Computed values

Fe₅Co₂ (R3̄m, no. 166) / r²SCAN / formation energy: -0.15 eV per atom
NbMn₂Ni₉ (P4/mmm, no. 123) / r²SCAN / formation energy: -0.21 eV per atom
SrSn₃Se₄ (Pm, no. 6) / r²SCAN / formation energy: -0.90 eV per atom
CaTi₂SnO₆ (Pmc2₁, no. 26) / r²SCAN / formation energy: -2.94 eV per atom
HfVF6 (Fm-3m) / r²SCAN / formation energy: -3.69 eV per atom
CuAgSn (P6₃/mmc, no. 194) / vdW-DF3-opt2 / formation energy: 0.23 eV per atom
CaCd₃O₄ (Cmmm, no. 65) / HSE / formation energy: -1.54 eV per atom
PbBi2Se4 (R-3m) / r²SCAN+rVV10 / formation energy: -0.50 eV per atom
malanite (CuPt₂S₄) / r²SCAN / formation energy: -0.40 eV per atom
Cd₃BeS₄ (I4̄2m, no. 121) / r²SCAN / formation energy: -0.89 eV per atom
Y₆IrHg₅ (Immm, no. 71) / r²SCAN / formation energy: -0.65 eV per atom
Zr₇N₈ (C2/m, no. 12) / r²SCAN+rVV10 / formation energy: -1.96 eV per atom
HgZnO2 (R-3m) / r²SCAN / formation energy: -0.96 eV per atom
SrSbBr (C2/m, no. 12) / r²SCAN+rVV10 / formation energy: -1.66 eV per atom
ZrTi2O (Cmmm) / r²SCAN / formation energy: -1.56 eV per atom
CaVO2 (I41/amd) / r²SCAN / formation energy: -2.67 eV per atom
orthorhombic germanium disulfide / r²SCAN+rVV10 / formation energy: -0.39 eV per atom [lab value: GeS2 (phase not stated): formation enthalpy -125.4 kJ/mol (298 K)]
Hf₄N₃ (R3m, no. 160) / GGA-PBEsol / formation energy: -1.62 eV per atom
CaFe₄Al₈ (I4/mmm, no. 139) / r²SCAN / formation energy: -0.30 eV per atom
Ni₆Zn₂C (P4/mmm, no. 123) / r²SCAN / formation energy: -0.10 eV per atom
V₄AlGeC₂ (P6̄m2, no. 187) / r²SCAN / formation energy: -0.56 eV per atom
RhBi₂ (P2₁/c, no. 14) / r²SCAN+rVV10 / formation energy: -0.23 eV per atom
Ruddlesden–Popper Sr₃Ti₂O₇ / PBE0 / formation energy: -3.24 eV per atom
La3SnN (Pm-3m) / r²SCAN / formation energy: -1.15 eV per atom